Relaxed structures from a DFT study of the reaction O-H* + O-Zr(C5H5)(NMe2)2* → (O)2Zr(C5H5)(NMe2)* + HNMe2 (later ligand exchange; following O-H* + ZrCp(NMe2)3 → O-Zr(C5H5)(NMe2)2* + HNMe2; the grafted Zr is bonded to one O of the surface; one surface proton has also moved) on amorphous Ta2O5 with 4.7 OH per nm²

They can include metastable forms and reference structures, such as a clean host or a free molecule. Learned potentials proposed many of the starting structures, and made any amorphous part.

A slab (C7H21NO66Ta24Zr), relaxed in r2SCAN+rVV10 with the first 49 atoms held:
120
Lattice="11.1278 0 0 -0.443 11.4116 0 0 0 30" pbc="T T F"
H 3.724 9.519 6
H 2.882 7.387 6.176
O 2.842 9.295 6.318
O 2.924 6.495 6.567
H 0.595 9.244 6.573
H 1.854 0.684 7.546
O 0.745 9.534 7.479
H 6.773 5.905 7.679
O 9.882 7.999 7.74
O 7.698 6.181 7.752
O 4.599 10.292 7.785
O 2.536 0.328 8.125
O 4.84 5.154 8.054
Ta 2.679 9.712 8.248
Ta 3.183 6.081 8.387
O 7.596 0.341 8.471
O 9.711 10.951 8.577
H 5.228 4.592 8.747
O 1.61 5.16 8.701
O 10.525 2.332 8.774
O 10.202 5.142 8.752
Ta 9.133 6.652 8.841
O 3.209 7.957 8.753
Ta 5.841 0.005 9.033
O 1.934 2.64 8.963
Ta 10.502 9.309 9.037
O 4.866 1.625 9.154
Ta 9.224 1.087 9.33
Ta 0.372 3.85 9.551
O 7.918 2.576 9.663
O 1.227 9.526 9.707
Ta 3.028 1.444 9.814
O 8.508 8.423 9.819
O 3.427 10.754 9.916
O -0.254 7.551 10.128
O 3.652 5.792 10.381
O 8.093 5.994 10.474
O 5.946 4.169 10.618
O 5.814 10.594 10.649
Ta 7.89 4.029 10.814
O 9.86 3.814 10.904
O 9.649 0.663 11.041
O 5.704 8.032 10.97
O 10.435 9.963 11.014
O 1.763 1.004 11.234
O 3.557 2.826 11.165
O 1.224 3.877 11.188
Ta 7.494 7.897 11.373
O 2.809 8.551 11.393
Ta 4.33 4.611 11.545
Ta 0.824 8.478 11.527
Ta 4.386 9.514 11.636
Ta 0.227 0.014 12.22
O 1.309 6.76 12.404
O 7.739 9.387 12.471
O 3.802 11.233 12.532
O -0.052 2.039 12.554
O 8.003 3.535 12.595
Ta 1.943 2.706 12.712
O 1.019 10.008 12.69
O 10.317 8.078 12.783
O 2.919 4.613 12.926
O 5.387 5.504 12.877
Ta 10.031 3.597 12.989
O 9.995 5.437 12.977
O 7.735 6.825 13.002
O 4.788 8.957 13.343
O 1.624 0.87 13.736
O 9.729 11.103 13.697
O 3.494 2.346 13.8
O 0.799 3.916 13.843
Ta 1.7 5.851 13.942
Ta 3.48 0.356 14.107
Ta 9.66 7.002 14.114
Ta 8.206 10.172 14.175
O 6.774 11.35 14.196
Ta 6.508 5.937 14.317
O 2.937 7.064 14.604
O 9.401 3.157 14.751
O 0.161 6.533 14.966
O 8.679 8.467 14.973
O 2.846 10.06 14.975
H 3.167 3.828 15.248
O 8.338 5.663 15.153
O 6.263 4.287 15.278
O 5.605 7.165 15.261
Ta 4.041 8.566 15.257
O 4.799 0.811 15.465
O 2.724 4.607 15.64
Ta 7.999 3.722 15.88
O 5.45 9.748 15.969
Ta 6.507 0.26 16.081
H 3.418 5.134 16.054
O 8.052 10.761 16.169
O 7.36 2.02 16.263
H 8.301 10.156 16.873
O 3.715 8.241 17.051
H 7.684 7.871 17.239
O 8.521 4.248 17.614
H 3.112 10.87 17.64
O 5.852 11.328 17.888
H 5.675 6.309 18.036
C 7.148 7.967 18.174
Zr 5.063 9.396 18.166
H 8.471 3.709 18.407
C 6.09 7.13 18.6
H 1.751 10.365 18.626
C 2.759 10.799 18.683
H 3.131 0.421 19.048
C 7.348 8.951 19.173
H 8.066 9.758 19.151
N 3.651 9.996 19.495
C 5.628 7.602 19.848
C 6.405 8.733 20.201
H 4.807 7.19 20.415
H 2.207 9.411 20.911
C 3.203 9.877 20.854
H 6.29 9.337 21.088
H 3.128 10.86 21.342
H 3.893 9.265 21.434

A slab (C7H21NO66Ta24Zr), relaxed in r2SCAN+rVV10 with the first 49 atoms held:
120
Lattice="11.1278 0 0 -0.443 11.4116 0 0 0 30" pbc="T T F"
H 3.724 9.519 6
H 2.882 7.387 6.176
O 2.842 9.295 6.318
O 2.924 6.495 6.567
H 0.595 9.244 6.573
H 1.854 0.684 7.546
O 0.745 9.534 7.479
H 6.773 5.905 7.679
O 9.882 7.999 7.74
O 7.698 6.181 7.752
O 4.599 10.292 7.785
O 2.536 0.328 8.125
O 4.84 5.154 8.054
Ta 2.679 9.712 8.248
Ta 3.183 6.081 8.387
O 7.596 0.341 8.471
O 9.711 10.951 8.577
H 5.228 4.592 8.747
O 1.61 5.16 8.701
O 10.525 2.332 8.774
O 10.202 5.142 8.752
Ta 9.133 6.652 8.841
O 3.209 7.957 8.753
Ta 5.841 0.005 9.033
O 1.934 2.64 8.963
Ta 10.502 9.309 9.037
O 4.866 1.625 9.154
Ta 9.224 1.087 9.33
Ta 0.372 3.85 9.551
O 7.918 2.576 9.663
O 1.227 9.526 9.707
Ta 3.028 1.444 9.814
O 8.508 8.423 9.819
O 3.427 10.754 9.916
O -0.254 7.551 10.128
O 3.652 5.792 10.381
O 8.093 5.994 10.474
O 5.946 4.169 10.618
O 5.814 10.594 10.649
Ta 7.89 4.029 10.814
O 9.86 3.814 10.904
O 9.649 0.663 11.041
O 5.704 8.032 10.97
O 10.435 9.963 11.014
O 1.763 1.004 11.234
O 3.557 2.826 11.165
O 1.224 3.877 11.188
Ta 7.494 7.897 11.373
O 2.809 8.551 11.393
Ta 0.818 8.474 11.52
Ta 4.345 4.617 11.551
Ta 4.384 9.509 11.63
Ta 0.215 0.005 12.228
O 1.224 6.74 12.325
O -0.061 2.02 12.537
O 7.71 9.397 12.471
O 3.786 11.199 12.512
O 8.011 3.558 12.596
Ta 1.953 2.687 12.706
O 10.256 8.089 12.747
O 1 9.999 12.711
O 5.399 5.531 12.868
Ta 10.056 3.584 12.984
O 2.95 4.584 12.976
O 7.732 6.829 13.001
O 10.056 5.437 13.05
O 4.789 8.959 13.356
O 3.537 2.271 13.688
O 9.694 11.102 13.703
O 1.591 0.865 13.759
O 0.807 3.886 13.817
Ta 1.745 5.859 13.871
Ta 3.442 0.33 14.078
Ta 9.682 7.018 14.112
Ta 8.179 10.157 14.177
O 6.695 11.297 14.221
Ta 6.51 5.954 14.334
O 3.048 7.069 14.273
O 9.4 3.112 14.724
O 2.83 10.021 14.924
O 0.234 6.763 14.996
O 8.665 8.464 14.958
O 6.251 4.273 15.219
O 8.34 5.652 15.152
Ta 4.06 8.572 15.232
O 5.61 7.178 15.31
O 4.732 0.777 15.471
Ta 7.956 3.644 15.82
O 1.967 5.195 15.901
Ta 6.409 0.16 16.062
H 2.503 4.424 16.11
O 5.3 9.749 16.086
O 7.304 1.954 16.17
O 7.97 10.677 16.179
H -0.292 9.245 16.415
O 3.1 7.944 16.744
H 8.227 10.055 16.866
Zr 1.553 6.809 17.233
H 9.484 7.018 17.169
H 4.105 5.61 17.279
C -0.155 8.688 17.332
O 8.477 4.139 17.578
C 10.281 7.508 17.712
O 6.359 0.189 17.992
H 3.824 4.098 18.173
C 3.806 5.197 18.243
H 8.382 3.519 18.308
C 0.785 8.989 18.341
H 1.495 9.801 18.316
H 5.644 10.832 18.497
N 2.501 5.693 18.672
C 10.814 7.073 18.942
H 4.581 5.489 18.965
C 0.702 7.988 19.329
H 10.491 6.198 19.485
C 2.247 5.26 20.027
H 2.296 4.165 20.106
H 1.313 7.923 20.215
H 1.265 5.573 20.372
H 2.999 5.663 20.721

A slab (C9H28N2O66Ta24Zr), relaxed in r2SCAN+rVV10 with the first 49 atoms held:
130
Lattice="11.1278 0 0 -0.443 11.4116 0 0 0 30" pbc="T T F"
H 3.724 9.519 6
H 2.882 7.387 6.176
O 2.842 9.295 6.318
O 2.924 6.495 6.567
H 0.595 9.244 6.573
H 1.854 0.684 7.546
O 0.745 9.534 7.479
H 6.773 5.905 7.679
O 9.882 7.999 7.74
O 7.698 6.181 7.752
O 4.599 10.291 7.785
O 2.536 0.328 8.125
O 4.84 5.154 8.054
Ta 2.679 9.712 8.248
Ta 3.183 6.081 8.387
O 7.596 0.341 8.471
O 9.711 10.951 8.577
H 5.228 4.593 8.747
O 1.61 5.16 8.701
O 10.525 2.332 8.774
O 10.202 5.142 8.752
Ta 9.133 6.652 8.841
O 3.209 7.957 8.753
Ta 5.841 0.005 9.033
O 1.934 2.64 8.963
Ta 10.502 9.309 9.037
O 4.866 1.625 9.154
Ta 9.224 1.087 9.33
Ta 0.371 3.85 9.551
O 7.918 2.576 9.663
O 1.227 9.525 9.707
Ta 3.028 1.444 9.814
O 8.508 8.423 9.819
O 3.427 10.754 9.916
O -0.254 7.551 10.129
O 3.652 5.793 10.381
O 8.093 5.995 10.474
O 5.946 4.169 10.618
O 5.814 10.594 10.649
Ta 7.89 4.029 10.814
O 9.86 3.814 10.904
O 9.649 0.663 11.041
O 5.704 8.032 10.97
O 10.435 9.963 11.014
O 1.763 1.004 11.234
O 3.557 2.826 11.165
O 1.224 3.877 11.188
Ta 7.494 7.897 11.373
O 2.809 8.551 11.393
Ta 4.334 4.614 11.547
Ta 0.819 8.476 11.527
Ta 4.382 9.511 11.624
Ta 0.226 0.013 12.222
O 1.291 6.746 12.365
O -0.05 2.037 12.55
O 7.727 9.388 12.476
O 3.808 11.213 12.539
O 8.005 3.538 12.594
Ta 1.943 2.709 12.713
O 1.021 10.009 12.69
O 10.312 8.077 12.784
O 2.923 4.606 12.927
O 5.388 5.513 12.879
Ta 10.039 3.597 12.99
O 9.998 5.437 12.98
O 7.731 6.827 13.003
O 4.775 8.924 13.336
O 1.619 0.87 13.744
O 9.731 11.097 13.702
O 3.504 2.335 13.785
O 0.805 3.915 13.845
Ta 1.717 5.875 13.919
Ta 3.472 0.355 14.104
Ta 9.665 6.997 14.12
Ta 8.207 10.17 14.18
O 6.786 11.37 14.203
Ta 6.513 5.936 14.325
O 2.969 7.082 14.503
O 9.404 3.133 14.74
O 0.178 6.549 14.962
O 8.679 8.46 14.968
O 2.854 10.052 14.97
O 8.336 5.642 15.147
O 6.25 4.268 15.249
Ta 4.094 8.601 15.234
H 3.176 3.869 15.276
O 5.604 7.143 15.302
O 4.779 0.804 15.475
O 2.765 4.671 15.653
Ta 7.975 3.671 15.85
H 3.5 5.228 15.947
O 5.434 9.757 15.916
Ta 6.47 0.192 16.071
O 7.348 1.975 16.222
O 8.027 10.704 16.181
H 8.223 10.033 16.841
O 3.491 8.084 16.961
O 8.478 4.182 17.605
H 6.429 8.025 17.757
H 3.23 10.625 17.833
O 6.32 0.043 17.948
H 1.544 11.067 18.09
H 8.458 3.556 18.334
H 2.024 5.601 18.254
H 5.65 10.603 18.433
H 4.669 5.332 18.645
C 2.489 10.859 18.611
H 7.512 9.095 18.661
C 6.65 8.414 18.755
Zr 3.587 8.286 18.919
H 3.277 0.368 19.099
C 2.581 5.963 19.107
C 3.975 5.828 19.309
N 5.502 9.119 19.308
H 6.979 7.581 19.395
N 2.349 9.764 19.565
H 0.36 10.207 20.113
C 2.055 6.701 20.19
H 1.022 6.987 20.314
C 4.307 6.472 20.526
H 6.643 10.402 20.54
C 5.818 9.68 20.613
C 1.351 10.047 20.564
H 5.295 6.543 20.956
H 4.949 10.202 21.02
C 3.121 7.011 21.072
H 1.599 10.96 21.125
H 6.124 8.905 21.333
H 1.273 9.226 21.276
H 3.047 7.579 21.988

A slab (C7H21NO66Ta24Zr), relaxed in r2SCAN+rVV10 with the first 49 atoms held:
120
Lattice="11.1278 0 0 -0.443 11.4116 0 0 0 30" pbc="T T F"
H 3.724 9.519 6
H 2.882 7.387 6.176
O 2.842 9.295 6.318
O 2.924 6.495 6.567
H 0.595 9.244 6.573
H 1.854 0.684 7.546
O 0.745 9.534 7.479
H 6.773 5.905 7.679
O 9.882 7.999 7.74
O 7.698 6.181 7.752
O 4.599 10.292 7.785
O 2.536 0.328 8.125
O 4.84 5.154 8.054
Ta 2.679 9.712 8.248
Ta 3.183 6.081 8.387
O 7.596 0.341 8.471
O 9.711 10.951 8.577
H 5.228 4.592 8.747
O 1.61 5.16 8.701
O 10.525 2.332 8.774
O 10.202 5.142 8.752
Ta 9.133 6.652 8.841
O 3.209 7.957 8.753
Ta 5.841 0.005 9.033
O 1.934 2.64 8.963
Ta 10.502 9.309 9.037
O 4.866 1.625 9.154
Ta 9.224 1.087 9.33
Ta 0.372 3.85 9.551
O 7.918 2.576 9.663
O 1.227 9.526 9.707
Ta 3.028 1.444 9.814
O 8.508 8.423 9.819
O 3.427 10.754 9.916
O -0.254 7.551 10.128
O 3.652 5.792 10.381
O 8.093 5.994 10.474
O 5.946 4.169 10.618
O 5.814 10.594 10.649
Ta 7.89 4.029 10.814
O 9.86 3.814 10.904
O 9.649 0.663 11.041
O 5.704 8.032 10.97
O 10.435 9.963 11.014
O 1.763 1.004 11.234
O 3.557 2.826 11.165
O 1.224 3.877 11.188
Ta 7.494 7.897 11.373
O 2.809 8.551 11.393
Ta 0.817 8.466 11.546
Ta 4.327 4.612 11.551
Ta 4.379 9.488 11.635
Ta 0.226 0.014 12.211
O -0.049 2.034 12.545
O 1.368 6.85 12.533
O 7.699 9.389 12.488
O 3.803 11.167 12.549
O 8.005 3.534 12.594
Ta 1.957 2.704 12.712
O 10.284 8.076 12.743
O 1.025 10.016 12.691
O 5.372 5.537 12.866
Ta 10.038 3.597 12.975
O 2.928 4.609 12.972
O 10 5.436 12.966
O 7.722 6.818 12.994
O 4.718 8.847 13.349
O 3.555 2.268 13.667
O 9.734 11.087 13.695
O 1.607 0.877 13.77
O 0.787 3.906 13.835
Ta 1.718 5.81 14.041
Ta 3.454 0.337 14.095
Ta 9.642 7.008 14.095
O 7.242 0.018 14.184
Ta 8.204 10.186 14.177
Ta 6.503 5.93 14.311
O 9.417 3.148 14.748
O 2.95 6.936 14.921
O 0.118 6.573 14.955
O 8.682 8.485 14.96
O 2.878 10.039 15.007
O 8.338 5.658 15.142
O 6.279 4.258 15.223
O 5.648 7.162 15.297
Ta 4.175 8.653 15.314
O 4.787 0.823 15.444
Ta 8.006 3.718 15.855
O 2.13 4.822 15.862
O 5.514 9.807 15.899
Ta 6.493 0.279 16.019
H 1.636 4.025 16.07
O 8.047 10.765 16.162
O 7.356 2.022 16.26
H 1.124 8.533 16.844
H 8.238 10.117 16.845
H 4.502 3.627 17.045
O 3.654 8.145 17.058
Zr 2.84 6.324 17.235
H 10.625 7.948 17.202
O 8.516 4.234 17.606
H 5.931 5.837 17.604
C 0.505 8.075 17.62
C 4.301 4.331 17.84
O 6.326 0.117 17.93
C 5.057 5.489 18.134
N 1.044 6.794 18.058
H 5.554 10.729 18.347
H 8.299 3.712 18.384
H 0.444 8.783 18.458
H 10.29 6.011 18.559
C 3.204 4.295 18.736
H 2.437 3.534 18.763
C 0.155 6.159 19.003
C 4.428 6.166 19.206
H 0.532 5.181 19.3
C 3.289 5.424 19.582
H 4.743 7.107 19.63
H 0.026 6.77 19.91
H 2.594 5.69 20.363
